Calculated properties

| Compound | Symmetry | System | Theory | Remark | Result | experimental value |
|---|---|---|---|---|---|---|
| MoPO5 | P4/n | - | r²SCAN | doubtful: it includes the strain energy of another functional's geometry | E_form -2.29 eV per atom | - |
| In2GaYN4 | I-4 | - | GGA-PBE | doubtful: it includes the strain energy of another functional's geometry | E_form -0.50 eV per atom | - |
| PbCd3Se2Te2 | Pm | -0.8% biaxial strain in the (010) plane | GGA-PBE | - | atomic volume 35.0 Å³ per atom | - |
| cubic Laves phase CaPd2 | - | at 8 GPa | r²SCAN | - | lowest optical phonon frequency at Γ (imaginary shown as negative) 67.33 cm⁻¹ | - |
| Hf2SnSiO8 | Imm2 | - | RPBE | doubtful: it includes the strain energy of another functional's geometry | ΔE relative to the Cmm2 configuration -8.484 meV/atom | - |
| L10 NiFe | P4/mmm | +1.5% uniaxial strain along [001] | GGA-PBE | - | unit cell dimension a 2.504 Å; c lattice constant 3.629 Å; calculated density 8.359 g/cm^3; average nearest-neighbor distance ⟨dNN⟩ 2.504 Å; d_min(Ni–first shell) 2.504 Å; longest Ni bond length in the first coordination shell 2.535 Å | unstrained NiFe (tetrataenite, P4/mmm): density 8.275 g/cm³ (calculated from cell); unstrained NiFe (tetrataenite, tetraauricupride type, P4/mmm): a = 2.533, c = 3.582 Å (primitive tetragonal cell, Z=1) |
| MgGeN2 | R-3m | - | PET-OMat-S (machine-learned potential) | - | lowest optical phonon frequency at Γ (imaginary shown as negative) 204.1 cm⁻¹ | - |
| D022 VAl3 | - | - | GGA-PBEsol | doubtful | density of electronic states g(E) within roughly 0.2 eV on either side of the Fermi level 0.204 states/eV per atom | - |
| La4P2O3 | P-6m2 | - | MACE-MPA-0 (machine-learned potential) | - | atomic volume 21.8 Å³ per atom | - |
| InGaAl2O6 | Cm | -1.5% biaxial strain in the (100) plane | GGA-PBE | - | unit cell dimension a 12.68 Å; lattice constant b 3.048 Å; c lattice constant 5.860 Å; calculated density 5.025 g/cm^3; average nearest-neighbor distance ⟨dNN⟩ 1.857 Å; d_min(O–first shell) 1.763 Å | - |
| TaNbP4 | Cm | - | GGA-PBE | - | atomic volume 16.1 Å³ per atom | - |
| Fe5Ni | P-3m1 | - | EAM (force field) | - | lowest optical phonon frequency at Γ (imaginary shown as negative) 50.69 cm⁻¹ | - |
| Ti4O5 | I4/m | at 12 GPa | GGA-PBE | - | volume change -5.110 % | - |
| Ga2PAs | R3m | - | r²SCAN | doubtful: it includes the strain energy of another functional's geometry | E_form -0.47 eV per atom | - |
| Mg5Zn2O7 | C2/m | - | GGA-PBEsol | - | unit cell dimension a 9.471 Å; lattice constant b 4.227 Å; c lattice constant 6.679 Å; calculated density 4.569 g/cm^3; average nearest-neighbor distance ⟨dNN⟩ 2.100 Å; interaxial angle β in the conventional cell 98.06 ° | - |
| HgZnS2 | P63mc | +2.4% uniaxial strain along [11-20], other dimensions held | MACE-MPA-0+D3(BJ) (machine-learned potential) | without LO-TO splitting | maximum zone-center phonon frequency (no LO-TO splitting) 316 cm⁻¹ | - |
| MgZn3Cd2O6 | Cm | +2% biaxial strain in the (100) plane | GGA-PBE | - | atomic volume 14.0 Å³ per atom | - |
| WTi3Si4 | Pmm2 | - | GGA-PBEsol | - | atomic volume 14.5 Å³ per atom | - |
| Ba3Ti2SnO9 | Cmmm | at 10 GPa | PET-OMAD-S (machine-learned potential) | - | atomic volume 12.4 Å³ per atom | - |
| MnSeTe | P21/c | -2.4% uniaxial strain along [001] | GGA-PBEsol | - | density of electronic states g(E) within roughly 0.4 eV on either side of the Fermi level 0.719 states/eV per atom; spin polarisation in the vicinity of the Fermi level 5.85 %; largest local magnetic moment (spin contribution) 2.971 μB; σ (uniaxial, tension positive) -4.169 GPa | - |
| AlInPAs | R3m | +0.8% biaxial strain in the (11-20) plane | GGA-PBE | - | calculated direct gap Eg,dir 0.910 eV | - |
| Mg4CdZnO6 | P-3m1 | -2% uniaxial strain along [11-20] | SevenNet-0 (machine-learned potential) | - | total energy per atom referenced to zero strain 2.562 meV/atom; σ (uniaxial, tension positive) -4.002 GPa | - |
| SnSi2O6 | C2 | +1.5% biaxial strain in the (001) plane, other dimensions held | HSE06@PBE | - | calculated electronic band gap 5.21 eV | - |
| HfTiSi4 | Amm2 | - | PET-OMAD-S (machine-learned potential) | - | E_form -0.66 eV per atom | - |